the reaction MoO2I2(g) + 3/8 (CH3)2NNH2(g) → Mo(s) + 3/4 CO2(g) + 3/8 N2(g) + 1/2 H2O(g) + 2 HI(g) was studied in r2SCAN+rVV10//rev-vdW-DF2 (remark: this method missed its lab check, putting depositions too far uphill), where its reaction energy (electronic) equals 1.49 eV, its reaction free energy at 200 °C with each gas at 1 bar equals -0.17 eV, its reaction free energy at 300 °C with each gas at 1 bar equals -0.46 eV and its reaction free energy at 400 °C with each gas at 1 bar equals -0.75 eV.

the reaction Ir(acac)3(g) + 69/4 O2(g) → Ir(s) + 15 CO2(g) + 21/2 H2O(g) (acac: acetylacetonate) was studied in RPBE//rev-vdW-DF2 (remark: this method missed its lab check, putting depositions too far uphill), where its reaction energy (electronic) equals -71.38 eV, its reaction free energy at 200 °C with each gas at 1 bar equals -75.85 eV, its reaction free energy at 300 °C with each gas at 1 bar equals -76.82 eV and its reaction free energy at 400 °C with each gas at 1 bar equals -77.80 eV.

Within RPBE//rev-vdW-DF2, TaF<sub>5</sub> (g) + 5 Al(CH<sub>3</sub>)<sub>3</sub> (g) = Ta (s) + 5 Al(CH<sub>3</sub>)<sub>2</sub>F (g) + 5 CH<sub>3</sub> (g) (remark: this method missed its lab check, putting depositions too far uphill) is found to have a reaction energy (electronic) of 6.78 eV, a reaction free energy at 200 °C with each gas at 1 bar of 3.60 eV, a reaction free energy at 300 °C with each gas at 1 bar of 3.02 eV and a reaction free energy at 400 °C with each gas at 1 bar of 2.45 eV.

the reaction CoCp(CO)2(g) + 6 SiH2Cl2(g) → CoSi2(s) + 4 SiHCl3(g) + 5/2 C2H2(g) + 2 CO(g) + 4 H2(g) was studied in rev-vdW-DF2 (remark: this method missed its lab check, putting depositions too far uphill), where its reaction energy (electronic) equals 5.08 eV, its reaction free energy at 200 °C with each gas at 1 bar equals 1.31 eV, its reaction free energy at 300 °C with each gas at 1 bar equals 0.62 eV and its reaction free energy at 400 °C with each gas at 1 bar equals -0.08 eV.

the reaction Ti(N(CH3)2)3Cp(g) + 13/2 [AlH(CH3)2]2(g) → Al3Ti(s) + Al(CH3)2Cp(g) + 9 Al(CH3)3(g) + 3 HCN(g) + 19/2 H2(g) was studied in rev-vdW-DF2 (remark: this method missed its lab check, putting depositions too far uphill), where its reaction energy (electronic) equals 10.56 eV, its reaction free energy at 200 °C with each gas at 1 bar equals -1.44 eV, its reaction free energy at 300 °C with each gas at 1 bar equals -3.61 eV and its reaction free energy at 400 °C with each gas at 1 bar equals -5.80 eV.

the reaction Ru(tmm)(CO)3(g) + 4 NH3(g) → Ru(s) + 4 HCN(g) + 3 CO(g) + 7 H2(g) (tmm: trimethylenemethane) was studied in rev-vdW-DF2 (remark: this method missed its lab check, putting depositions too far uphill), where its reaction energy (electronic) equals 10.83 eV, its reaction free energy at 200 °C with each gas at 1 bar equals 3.24 eV, its reaction free energy at 300 °C with each gas at 1 bar equals 2.02 eV and its reaction free energy at 400 °C with each gas at 1 bar equals 0.79 eV.

Within r2SCAN+rVV10//rev-vdW-DF2, the reaction [CoCl2]2(g) + 2 SiH2Cl2(g) → Co2Si(s) + SiCl4(g) + 4 HCl(g) (remark: this method missed its lab check, putting depositions too far uphill) is found to have a reaction energy (electronic) of -1.62 eV, a reaction free energy at 200 °C with each gas at 1 bar of -2.34 eV, a reaction free energy at 300 °C with each gas at 1 bar of -2.48 eV and a reaction free energy at 400 °C with each gas at 1 bar of -2.62 eV.

the reaction 1/2 [RhCl(CO)2]2(g) + 1/4 Si2H6(g) → Rh(s) + 1/2 SiCl2(g) + 2 CO(g) + 3/4 H2(g) was studied in rev-vdW-DF2 (remark: this method missed its lab check, putting depositions too far uphill), where its reaction energy (electronic) equals 1.47 eV, its reaction free energy at 200 °C with each gas at 1 bar equals -0.33 eV, its reaction free energy at 300 °C with each gas at 1 bar equals -0.67 eV and its reaction free energy at 400 °C with each gas at 1 bar equals -1.00 eV.

the reaction 3 RhCp(CO)2(g) + 8 SiH2I2(g) → Rh3Si4(s) + 3 CpH(g) + 4 SiI4(g) + 6 CO(g) + 13/2 H2(g) was studied in optB88-vdW//rev-vdW-DF2 (remark: this method missed its lab check, putting depositions too far uphill), where its reaction energy (electronic) equals -1.25 eV, its reaction free energy at 200 °C with each gas at 1 bar equals -5.93 eV, its reaction free energy at 300 °C with each gas at 1 bar equals -6.82 eV and its reaction free energy at 400 °C with each gas at 1 bar equals -7.72 eV.

the reaction Ti(N(CH3)2)2Cl2(g) + 2 SiCl4(g) + 4 H2(g) → TiSi2(s) + 2 CH3NCH2(g) + 10 HCl(g) was studied in r2SCAN+rVV10//rev-vdW-DF2 (remark: this method missed its lab check, putting depositions too far uphill), where its reaction energy (electronic) equals 11.28 eV, its reaction free energy at 200 °C with each gas at 1 bar equals 7.37 eV, its reaction free energy at 300 °C with each gas at 1 bar equals 6.63 eV and its reaction free energy at 400 °C with each gas at 1 bar equals 5.89 eV.

the reaction 1/2 [Cu(iPr-amd)]2(g) → Cu(s) + 4/3 CH3CCH(g) + C2H2(g) + 2 HCN(g) + 23/6 H2(g) (iPr-amd: N,N'-diisopropylacetamidinate) was studied in optB88-vdW//rev-vdW-DF2 (remark: this method missed its lab check, putting depositions too far uphill), where its reaction energy (electronic) equals 9.76 eV, its reaction free energy at 200 °C with each gas at 1 bar equals 3.03 eV, its reaction free energy at 300 °C with each gas at 1 bar equals 1.88 eV and its reaction free energy at 400 °C with each gas at 1 bar equals 0.73 eV.

the reaction 2 RuCl4(g) + 7 SiH4(g) → Ru2Si3(s) + 4 SiCl2(g) + 14 H2(g) was studied in r2SCAN+rVV10//rev-vdW-DF2 (remark: this method missed its lab check, putting depositions too far uphill), where its reaction energy (electronic) equals -7.05 eV, its reaction free energy at 200 °C with each gas at 1 bar equals -12.51 eV, its reaction free energy at 300 °C with each gas at 1 bar equals -13.53 eV and its reaction free energy at 400 °C with each gas at 1 bar equals -14.58 eV.